- glassy Ga2O3, Ga atom (neighbours O at 1.79, 1.83, 1.86 and 1.94 Å; nearest metal Ga at 2.89 Å; 1.94 Å from the defect) at an O vacancy (charge +2; the missing O was bonded to 3 Ga; nearest metals Ga at 1.9 Å, Ga at 2.1 Å, Ga at 2.4 Å, Ga at 3.5 Å and Ga at 3.5 Å): LAK on r2SCAN geometries (remark: such values missed their lab check; a learned potential made the glass) ⁷¹Ga NMR quadrupolar coupling parameter C_Q 24.6 MHz, quadrupolar asymmetry 0.52
- t-Hf0.75Zr0.25O2:Ga (P42/nmc) with 12.5% Ga on the cation sublattice and 3.12% charge-compensating V_O on the O sublattice, zero pressure, one Hf21Zr7Ga4O62 SQS: DFT-LDA (remark: the same calculation in r2SCAN+rVV10 missed its lab check; the tetragonal cell is distorted, and is tetragonal only on average) direction-averaged clamped-strain static permittivity 26.4, lowest principal static dielectric constant at constant strain 23.4, intermediate principal value of the clamped static dielectric tensor 26.4, largest principal low-frequency dielectric constant, clamped (fixed strain) 29.2
- amorphous multicomponent oxide with In, Ga and Zn cations in a mole ratio of 1:1:2, O atom (neighbours Ga at 1.93 Å (which has 4 O), Zn at 1.97 Å (3 O), Zn at 1.99 Å (4 O), Zn at 2.05 Å (4 O); 2.57 Å from the defect) at an O vacancy holding one H (charge +1; as H on metal; the missing O was bonded to 2 In and 2 Zn; nearest metals Zn at 1.7 Å, In at 2.2 Å, In at 2.5 Å, Zn at 2.7 Å and Ga at 3.2 Å): HSE06 on r2SCAN geometries (remark: such values missed their lab check; a learned potential made the glass) ¹⁷O QCC (C_Q) 2.77 MHz, quadrupolar asymmetry 0.43
- amorphous In-Ga oxide (In:Ga = 2:1), O atom (bonded to 4 In; 3.75 Å from the defect) at interstitial H (charge +1; as a hydroxyl; nearest metals In at 2.5 Å, Ga at 2.6 Å, In at 2.6 Å, Ga at 2.8 Å and In at 2.8 Å): r2SCAN meta-GGA (remark: such values missed their lab check; a learned potential made the glass) ¹⁷O QCC (C_Q) 1.80 MHz, quadrupolar asymmetry 0.86
- SrF2 [#225], CaF2-type, under pure shear stress on (001) along [100]: r2SCAN meta-GGA (remark: not checked against measurements; in r2SCAN an instability sets in before the peak) γ_eng at τ_peak 42 %
- clean Ru(0001), band of the O-C stretch of CH3 bonded to O (one mode per cell) at the reacting site before the step OMe* + H* → MeOH (earlier: MeOH dissociates at a bond to H), simulation cell of 1.0 nm²: DFT (PBEsol) (remark: such values missed their lab check in r2SCAN+rVV10) harmonic frequency ω 1008 cm⁻¹
- Mg_5/MgO(100) (clean surface), energetically best mounded or standing shape: r2SCAN+rVV10 shortest Mg-Mg internuclear distance in the cluster 2.90 Å, shortest distance to a surface O atom 2.07 Å, net spin magnetization of the cluster by Hirshfeld partitioning 0.0 Bohr magnetons, energy to detach the cluster from the support with its shape held frozen (positive if bound) 1.96 eV
- TaSi2 [#180]: r2SCAN meta-GGA (remark: not checked against measurements) area-normalised bulk conductance in the ballistic limit ([1-210] direction, 300 K) 0.373 ×10¹⁵ S/m²